Computed values

Crystal	Case	Method	Remark	Electronic reaction energy ΔEr [eV]	ΔG at 200 °C with each gas at 1 bar [eV]	ΔG at 300 °C with each gas at 1 bar [eV]	ΔG at 400 °C with each gas at 1 bar [eV]
the reaction NiCp(NO)(g) + 1/2 (CH3)3CNH2(g) → Ni(s) + 9/4 C2H4(g) + 3/2 HCN(g) + CO(g)	-	RPBE//rev-vdW-DF2	this method missed its lab check, putting depositions too far uphill	1.72	-1.16	-1.70	-2.23
reaction Mo(CO)6(g) + 8 SiHCl3(g) → MoSi2(s) + 6 SiCl4(g) + 6 CO(g) + 4 H2(g), per Mo(CO)6 consumed	-	RPBE//rev-vdW-DF2	this method missed its lab check, putting depositions too far uphill	3.77	-0.50	-1.29	-2.08
the reaction WCl6(g) + 3 CH3CH2OH(g) → W(s) + 3 CH3CHO(g) + 6 HCl(g)	-	RPBE//rev-vdW-DF2	this method missed its lab check, putting depositions too far uphill	3.07	-1.23	-1.96	-2.69
reaction Cu(hfac)2(g) + Al(CH3CH(CH2)CH3)3(g) → CuAl(s) + 2 Hhfac(g) + 1/2 CH3CH(CH3)CH3(g) + 5/2 CH3C(CH2)CH3(g)	Hhfac: hexafluoroacetylacetone (enol), hfac: hexafluoroacetylacetonate	RPBE//rev-vdW-DF2	this method missed its lab check, putting depositions too far uphill	-0.69	-3.24	-3.73	-4.21
the reaction Cu(hfac)(vtms)(g) + 2 Al(C2H5)3(g) → CuAl2(s) + vtms(g) + 3/5 CHCCHCCF2(g) + 6 C2H4(g) + 2 CO(g) + 1/2 H2(g) + 24/5 HF(g)	hfac: hexafluoroacetylacetonate, vtms: vinyltrimethylsilane, SiC5H12	RPBE//rev-vdW-DF2	this method missed its lab check, putting depositions too far uphill	5.18	-4.06	-5.80	-7.53
reaction 1/3 [CuCl]3(g) + 1/2 CH3CH2OH(g) → Cu(s) + 1/2 CH3CHO(g) + HCl(g)	-	RPBE//rev-vdW-DF2	this method missed its lab check, putting depositions too far uphill	0.38	-0.14	-0.22	-0.30
reaction Ni(iPr-amd)2(g) + AlH(CH3)2(g) → NiAl(s) + HiPr-amd(g) + CH3CHCH2(g) + CH3CCH(g) + CH3CN(g) + HCN(g) + 5/2 H2(g) + CH4(g)	HiPr-amd: N,N'-diisopropylacetamidine, iPr-amd: N,N'-diisopropylacetamidinate	RPBE//rev-vdW-DF2	this method missed its lab check, putting depositions too far uphill	1.32	-3.97	-4.91	-5.86
reaction Zr(N(CH3)2)3Cp(g) + 2 SiH3CH3(g) → ZrSi2(s) + 3 CH3NCH2(g) + 7/2 C2H4(g) + 3 H2(g)	-	optB88-vdW//rev-vdW-DF2	this method missed its lab check, putting depositions too far uphill	5.82	1.04	0.15	-0.75
reaction 2 Ni(dmap)2(g) + SiH2I2(g) → Ni2Si(s) + 2 Hdmap(g) + 2 CH3N(CH3)CH2C(CH3)O(g) + H2(g) + I2(g)	Hdmap: 1-dimethylamino-2-propanol, dmap: 1-dimethylamino-2-propoxide	rev-vdW-DF2	this method missed its lab check, putting depositions too far uphill	-0.24	-3.28	-3.87	-4.45
reaction 1/2 [ScI3]2(g) + 7/2 Si2Cl6(g) → ScSi(s) + 3 SiCl4(g) + 3 SiCl3I(g)	-	RPBE//rev-vdW-DF2	this method missed its lab check, putting depositions too far uphill	1.16	-0.07	-0.29	-0.50
reaction 2 MoOCl4(g) + 3 SiH4(g) → Mo(s) + MoO2Cl2(g) + 3 SiCl2(g) + 6 H2(g)	-	r2SCAN+rVV10//rev-vdW-DF2	this method missed its lab check, putting depositions too far uphill	1.31	-2.23	-2.90	-3.57
the reaction Hf(CH3O)(MeCp)2(CH3)(g) + SiH3Cl(g) → HfSi(s) + 2 cyclo[C(CH2)CHCHCHCH](g) + HCHO(g) + 2 H2(g) + CH4(g) + HCl(g)	-	optB88-vdW//rev-vdW-DF2	this method missed its lab check, putting depositions too far uphill	5.92	2.21	1.55	0.88
reaction Pt(MeCp)(CH3)3(g) + 26 H2O2(g) → Pt(s) + 9 CO2(g) + 34 H2O(g)	-	rev-vdW-DF2	this method missed its lab check, putting depositions too far uphill	-81.39	-91.96	-94.06	-96.10
reaction Co(Me-amd)2(g) + 2 SiH4(g) → CoSi2(s) + 2 CH3CHNCH3(g) + 2 HCN(g) + 5 H2(g)	Me-amd: N,N'-dimethylacetamidinate	r2SCAN+rVV10//rev-vdW-DF2	this method missed its lab check, putting depositions too far uphill	1.52	-2.69	-3.44	-4.20
reaction Ti(N(CH3)2)2Cl2(g) + 3/2 N2H4(g) → TiN(s) + 2 CH3NCH2(g) + 2 HCl(g) + 2 NH3(g)	-	r2SCAN+rVV10//rev-vdW-DF2	this method missed its lab check, putting depositions too far uphill	0.52	-2.17	-2.64	-3.11
reaction Ti(C6H6)2(g) + 4 SiH2I2(g) → TiSi2(s) + 2 C6H6(g) + 2 SiHI3(g) + 2 H2(g) + 2 HI(g)	-	rev-vdW-DF2	this method missed its lab check, putting depositions too far uphill	-0.65	-2.31	-2.63	-2.95
reaction 6 W(s) + (CH3)3CNH2(g) → W2N(s) + 4 WC(s) + 11/2 H2(g)	-	r2SCAN+rVV10//rev-vdW-DF2	not checked against measurements	0.30	-3.22	-3.69	-4.16
the reaction Cu(hfac)2(g) → Cu(s) + 11/2 C(s) + 5/2 CF4(g) + 2 CO2(g) + 2 HF(g)	hfac: hexafluoroacetylacetonate	r2SCAN+rVV10//rev-vdW-DF2	this method missed its lab check, putting depositions too far uphill	-4.57	-8.49	-9.24	-9.98
reaction 2 Ni(iPr-dad)2(g) + 3 [Al(CH3)2Cl]2(g) → Ni2Al3(s) + 3/2 AlCl3(g) + 3/2 AlCl(g) + 12 CH3CCH(g) + 8 HCN(g) + 22 H2(g)	iPr-dad: 1,4-diisopropyl-1,4-diazabutadiene	RPBE//rev-vdW-DF2	this method missed its lab check, putting depositions too far uphill	40.71	7.30	1.58	-4.16
the reaction Co(Me-amd)2(g) + 2 Al(CH3)3(g) → Co(s) + 2 Al(Me-amd)(CH3)2(g) + C2H6(g)	Me-amd: N,N'-dimethylacetamidinate	RPBE//rev-vdW-DF2	this method missed its lab check, putting depositions too far uphill	-4.36	-3.82	-3.74	-3.65
formation of solid Ti5Si4 via 5 TiI4(g) + 4 SiCl4(g) + 18 H2(g) → Ti5Si4(s) + 16 HCl(g) + 20 HI(g)	-	r2SCAN+rVV10//rev-vdW-DF2	this method missed its lab check, putting depositions too far uphill	28.78	21.57	20.18	18.81
reaction CoCp2(g) + 3 Al(C2H5)3(g) → CoAl(s) + 2 AlCp(g) + 6 C2H4(g) + 3 C2H6(g) + 3/2 H2(g)	-	r2SCAN+rVV10//rev-vdW-DF2	this method missed its lab check, putting depositions too far uphill	4.08	-1.61	-2.67	-3.70
reaction Ru(dmbd)(CO)3(g) + 12 H2O(g) → Ru(s) + 6 CO2(g) + 3 CO(g) + 17 H2(g)	dmbd: 2,3-dimethylbutadiene	r2SCAN+rVV10//rev-vdW-DF2	this method missed its lab check, putting depositions too far uphill	10.51	0.26	-1.22	-2.73
reaction TaH3Cp2(g) + Si2Cl6(g) + 19/6 H2(g) → TaSi2(s) + 10/3 CH3CCH(g) + 6 HCl(g)	-	optB88-vdW//rev-vdW-DF2	this method missed its lab check, putting depositions too far uphill	8.59	5.02	4.28	3.54